{"compound": "SiBrCl₃* → SiBrCl₂* + Cl* on the Si/Ti-terminated C54-TiSi₂(131) surface (lattice parameters a < b < c)", "method": "RPBE//rev-vdW-DF2", "remark": "not checked against measurements", "ΔE_rxn (species adsorbed separately) [eV]": -2.32}
{"compound": "clean AlN(11-20)", "system": "reaction Zn(C2H5)2(g) → ZnC2H5* + C2H5* (dissociative adsorption; ZnC2H5 goes to the N atom and C2H5 to the Al atom) at two bonded surface atoms (bare Al and bare N), 1.07 nm² cell", "method": "r2SCAN+rVV10", "remark": "its k-points omit Γ, so the gap may be too wide", "calculated electronic gap of the thin slab model with its surface states prior to the reaction step [eV]": 4.03}
{"compound": "tetragonal (P42/nmc) Hf0.5Zr0.5O2 with Cr on 12.5% of the cation sites and compensating vacancies on 3.12% of the O sites", "system": "stress-free, one quasi-random Hf14Zr14Cr4O62 cell", "method": "r2SCAN+rVV10", "remark": "the tetragonal cell is distorted, and is tetragonal only on average", "mean bond length around Hf [Å]": 2.129}
{"compound": "ordered ZnSe₀.₂₅S₀.₇₅", "space_group": "P4̄3m, no. 215", "system": "Sn_S, atomically ordered alloy", "method": "HSE", "nearest-neighbour Sn–S distance, charge state +4 [Å]": 2.65, "magnitude of the Sn displacement from its lattice site for defect charge +4 [Å]": 1.45, "nearest-neighbour Sn–Zn distance, charge state +2 [Å]": 2.74, "magnitude of the Sn displacement from its lattice site for defect charge +2 [Å]": 0.17, "nearest-neighbour Sn–Zn distance, charge state +1 [Å]": 2.62, "magnitude of the Sn displacement from its lattice site for defect charge +1 [Å]": 0.12}
{"compound": "tetragonal SrTiO₃", "system": "Co_Ti, total magnetic moment 4 μB for q = -1 and 3 μB for q = -2", "method": "HSE", "remark": "depends on the cell's size; may include a distortion of the host itself; such values missed their lab check", "structural relaxation energy of the q = -1 state from the atomic positions of the q = -2 state [eV]": 0.93, "Huang–Rhys factor in charge state -1, starting from the geometry of charge state -2": 18, "effective phonon energy ħΩ in charge state -1, along the -1/-2 configuration coordinate [meV]": 43, "structural relaxation energy of the q = -2 state from the atomic positions of the q = -1 state [eV]": 1.01, "Huang–Rhys factor in charge state -2, starting from the geometry of charge state -1": 18, "effective phonon energy ħΩ in charge state -2, along the -1/-2 configuration coordinate [meV]": 46}
{"compound": "Co(0001) (clean)", "system": "band of the symmetric Hf-Cl stretch of Cl bonded to Hf (one mode per cell) at the reacting site after the step HfCl4 → HfCl3* + Cl*, 0.8 nm² surface cell", "method": "rev-vdW-DF2", "remark": "the product may have lower forms", "mean internuclear distance r of the bonds taking part in the stretch [Å]": 2.377}
{"compound": "gas-phase reaction Mo(MeCp)(CO)2(NO) + SiH(OSiH3)3 → MoH(CO)2(NO) + Si(OSiH3)3(cyclo[C(CH3)CHCHCHCH])", "system": "second reactant: a molecular model of a hydride; surface modeled: silica", "method": "ωB97X-D3(BJ)", "r(Mo–H) for the bond formed in the first product [Å]": 1.79, "Mayer bond order between the newly bonded Mo and H atoms in the first product": 0.90, "Hirshfeld charge q(Mo) in the first product [e]": 0.47, "d(Si–C) of the new bond in the second product [Å]": 1.88, "Mayer bond order of the second product's new silicon–carbon bond": 0.92, "q(Si) (Hirshfeld, reaction site, second product) [e]": 0.55}
{"compound": "slab model of the orthorhombic Pca21 Hf₀.₅Zr₀.₅O₂ (101) surface (free-standing, 8 cation layers)", "system": "polarization along c, alternating Hf/Zr cation planes, 37 Å² surface cell with 3 O added per face in a peroxo configuration", "method": "LDA on r2SCAN+rVV10 geometries", "remark": "not checked against measurements; includes the effect of the field from its faces' net charge; the bare film is only metastable", "reaction energy per O added to the bare film as a peroxide from O₂ (negative if favourable) [eV]": -0.089}
{"compound": "Si(OH)₃–NHSi(CH₃)₃ + H2O (aqueous Si–N cleavage assisted by H₃PO₄, SiCN cluster model)", "system": "3 additional explicit water molecules, 1 M etchant, associative mechanism", "method": "r2SCAN-D4/SMD//B3LYP-D4", "remark": "this method missed its lab check; in ωB97M-V/SMD it lies below a neighboring minimum, so is no barrier from that side", "G(TS2) − G(separated reactants) for H transfer at 25 °C [kJ mol⁻¹]": 5.2}
{"compound": "amorphous indium-zinc oxide (1:2 In:Zn)", "system": "O atom (bonded to 2 In and 2 Zn; 3.62 Å from the defect) at interstitial H (charge +1; as a hydroxyl; nearest metals Zn at 2.3 Å, Zn at 2.4 Å, Zn at 2.5 Å, In at 2.6 Å and Zn at 2.7 Å)", "method": "r²SCAN", "remark": "not checked against measurements; a learned potential made the glass; includes a lasting rearrangement of the glass; without the cell's charged background, about 0.2 eV higher per unit of positive charge; with the core hole its sign may differ", "ΔEB(O 1s, initial state) with respect to the pristine-film O average [eV]": -0.06, "O 1s binding energy shift in the initial-state approximation, relative to the same atom without the defect [eV]": -0.43}
{"compound": "the reaction SiH2I2* → SiHI2* + H* on Co/Si-terminated CoSi(100) precovered with 1.3 iPr-amd per nm²", "system": "1.56 nm² cell, iPr-amd: N,N'-diisopropylacetamidinate", "method": "RPBE//rev-vdW-DF2", "remark": "a bond is so stretched that an adsorbate may be little more than its pieces", "transition-state energy relative to the separately adsorbed products [eV]": 0.60}
{"compound": "intermediate of the gas-phase ligand exchange W((CH3)3CN)2(N(CH3)2)2 + AlH3 → WH((CH3)3CN)2(N(CH3)2) + AlH2(N(CH3)2)", "system": "singlet state, old and new bonds both present", "method": "ωB97X-D3(BJ)", "r(W–N) of the scissile bond [Å]": 2.17, "bond order (Mayer) of the W–N bond broken on going from reactants to products": 0.57, "r(Al–H) of the scissile bond [Å]": 1.66, "bond order (Mayer) of the Al–H bond broken on going from reactants to products": 0.61, "r(W–H) for the bond made in the reaction [Å]": 2.09, "W-H Mayer bond order (bond formed by the reaction)": 0.31}